Calculated properties

| Formula | Symmetry | Case | Method | Result |
|---|---|---|---|---|
| Al₃Pd₅ | Cmmm, no. 65 | - | DFT-PBEsol | elastic Debye temperature 339.7 K |
| LiAgIn2Se3Te | P1 | - | vdW-DF-cx | volume 29 Å³ per atom |
| ordered Sr₀.₇₅Ca₀.₂₅S | Cmmm, no. 65 | - | DFT-HSE06 | formation energy -2.3 eV per atom |
| ZnCoMn₂ | P4mm, no. 99 | pressure: 2.5 GPa | DFT-HSE06 | volume 15 Å³ per atom |